DFT results

formula; symmetry; case; method; remark; result
YAuGa6; P4/mmm; neutral Au vacancy, 32-atom cell, from the pure elements; r²SCAN; -; formation energy 0.80 eV
TiPt4S3Se7; #156; substitutional iodine impurity at the sulfur site (I_S) (site 1 of 3), on 1 of 9 sublattice sites; HSE06+D3(BJ); -; energy of substitution 1.12 eV
K2NaNbSe4; #121; -; GGA-PBEsol; without LO-TO splitting; highest phonon wavenumber at q = 0 (without LO–TO splitting) 304 cm^-1
Ir2O2F3; #15; (110) face, film 8.7 angstroms in thickness; LDA; -; work function Φ 5.92 eV
Au4In3SbO8; R-3m; -; GGA-PBEsol; -; E_f -0.95 eV/atom
rutile CrO2; -; (100) face, film 11.0 angstroms in thickness; vdW-DF-cx; -; work function Φ 6.01 eV
L12 Ni3Fe; #221; substitutional palladium impurity at the iron site (Pd_Fe), on 1 of 8 sublattice sites; r2SCAN+rVV10; -; energy of substitution 0.83 eV
Sc4SnBiN2; #187; -; r2SCAN+D3(BJ); -; DOS near EF (about ±0.4 eV) 0.428 states/eV per atom
Ba4Ca5; #139; neutral interstitial calcium (Ca_i), supercell size: 27 atoms; r2SCAN+D4; -; DOS near EF (about ±0.4 eV) 1.474 states/eV per atom
Rh2MoO6; #136; (001) face, film 18.0 angstroms in thickness; r²SCAN; -; "mean nearest-neighbour distance 1.924 Å; z_max − z_min of the slab's atomic positions 16.43 Å; closest atom–atom distance 1.799 Å"
Ga3PAs2; #156; neutral phosphorus antisite on the gallium site (P_Ga) (site 2 of 6), supercell size: 36 atoms; HSE; doubtful; "net spin magnetic moment per cell 0.000 μ_B; largest local spin magnetic moment μ_spin 0.000 μ_B"
Pb3Se2Te; P2/m; -; evGW@r2SCAN; -; "calculated largest gap near EF 0.359 eV; calculated HOMO-LUMO gap 0.359 eV"
RhAgCu5Al; #25; -; GGA-PBEsol; -; "a 4.261 Å; unit cell dimension b 5.356 Å; unit-cell edge length c 4.468 Å; D_calc 9.045 g cm⁻³; mean nearest-neighbour distance 2.553 Å; average distance d_avg from Al to the 12 nearest atoms 2.602 Å"
Al2Se5; #12; two-dimensional crystal, N = 2 layers; LDA; -; electron affinity χ 4.16 eV
Zr6FeAl2; #189; -; r²SCAN; -; DOS near EF (about ±0.4 eV) 0.965 states/eV per atom
ordered GaP0.75As0.25; #9; neutral oxygen at an interstitial site (O_i), 32-atom supercell, referenced to the pure elements; GGA-PBEsol; -; formation energy -1.41 eV
CaNi2Cu4; #139; (101) face, film 11.3 angstroms in thickness; r²SCAN; -; DOS near EF (about ±0.2 eV) 0.508 states/eV per atom
WTiO4; P21212; -; MACE-MPA-0 (machine-learned potential); -; lowest zone-centre optic mode frequency (negative when imaginary) -36.61 cm^-1
La2In; Pnma; (001) surface, 9.8 Å film; GGA-PBEsol; -; work function Φ 3.26 eV
SrCu2O3; Cmmm; In substituting for Sr, 1 in 6; r²SCAN; -; DOS near EF (about ±0.4 eV) 0.310 states/eV per atom
Sc9Bi3CN2; #164; -; GGA-PBEsol; -; bulk modulus B0 106 GPa
AgCuAsO4; #82; substitutional platinum impurity at the silver site (Pt_Ag), on 1 of 4 sublattice sites; HSE; -; "calculated HOMO-LUMO gap 0.000 eV; net spin magnetic moment per cell 3 μ_B; largest local spin magnetic moment μ_spin 0.757 μ_B"
Co2Pd5AuNi6; #5; -; GGA-PBEsol; -; "DOS near EF (about ±0.4 eV) 1.290 states/eV per atom; near-EF spin polarization -64.42 %; largest local spin magnetic moment μ_spin 1.954 μ_B; mixing enthalpy with respect to Imm2 CoPd3Ni3 and Imm2 CoAu3Ni3 -7.099 meV/atom"
Nb3N; #62; (100) face, film 8.2 angstroms in thickness; HISS+SOC; doubtful: it includes the strain energy of another functional's geometry; E_surf 2.63 J/m²
Ba3SrPBr5; #44; -; HSE; -; "D_calc 4.027 g cm⁻³; mean nearest-neighbour distance 3.174 Å; a 4.761 Å; unit cell dimension b 18.48 Å; unit-cell edge length c 8.720 Å; average distance d_avg from Sr to the 6 nearest atoms 3.140 Å"
HfZrAg; #107; (110) face, film 6.8 angstroms in thickness; GGA-PBEsol; -; E_surf 1.99 J/m²
Si2CN4; #7; substitutional vanadium impurity at the silicon site, on 1 of 8 sublattice sites; GGA-PBEsol; doubtful: it relaxed to a cell whose proportions differ from the given one's by over 8%; "net spin magnetic moment per cell 1 μ_B; largest local spin magnetic moment μ_spin 0.692 μ_B"
ordered Sn0.5Si1.5GeC; #5; -; r2SCAN+D3(BJ)-ATM; -; "calculated largest gap near EF 0.518 eV; calculated HOMO-LUMO gap 0.518 eV"
MgGa2; P63/mmc; (0001) surface, 13.6 Å film; r2SCAN+SOC; doubtful; DOS near EF (about ±0.2 eV) 0.367 states/eV per atom
ordered Hg0.4Zn0.6Te; #160; (11-20) face, film 6.6 angstroms in thickness; HSE; -; calculated energy gap 1.98 eV
ordered Sn0.2Ge0.8S0.6Te0.4; #160; (11-20) face, film 8.1 angstroms in thickness; PET-OMAD-S (machine-learned potential); -; E_surf 0.23 J/m²
PdAl4Si; #141; (110) face, film 8.4 angstroms in thickness; GGA-PBEsol; -; E_surf 1.18 J/m²